Computed values

compound; case; method; remark; result
elementary step cyclo[CCCH2CCCHCHCH]_ads → CH2CCCHCHCHCC_ads at the Al/Ir-terminated IrAl(110) surface; -; rev-vdW-DF2; "this method missed its lab check; the barrier may be too low, as DFT didn't follow the whole path"; activation barrier from the adsorbed reactant 1.10 eV
gas-phase ion-pair dissociation e⁻ + Hf(O)H2 → HfH2⁺ + O⁻ + e⁻; -; PBE0-D3(BJ)//ωB97X-D3(BJ); not checked against measurements; thermochemical threshold energy at 0 K 13.43 eV
non-crystalline InGaZnO4; "O atom (bonded to 1 In, 1 Ga and 1 Zn; 1.66 Å from the defect) at interstitial H (charge +1; as a hydroxyl; nearest metals In at 2.4 Å, In at 2.7 Å, Zn at 2.8 Å, Ga at 2.8 Å and In at 2.9 Å)"; r²SCAN; "not checked against measurements; a learned potential made the glass; without the cell's charged background, about 0.2 eV higher per unit of positive charge; with the core hole its sign may differ"; "initial-state O 1s binding-energy shift (relative to its element's mean in the defect-free film) 0.18 eV; initial-state O 1s binding-energy shift (relative to the same atom without the defect) 0.14 eV"
a shorted capacitor of wurtzite Al0.67Sc0.33N (0001) between Ti-ended TiN(111) electrodes; 8 cation planes thick, ordered alloy with zigzag chains of the rarer cation, rock-salt TiN strained to fit the film, abrupt single-domain model, with 1/3 N removed for each outermost cation at its top interface, polarized toward the top interface; PBEsol on r2SCAN+rVV10 geometries; "not checked against measurements; the electrode is strained by up to 5.6%; includes any change in the interface's reconstruction"; energy change from the stoichiometric interface (relative to N2 at 0 K, uncorrected) 3.03 eV per N removed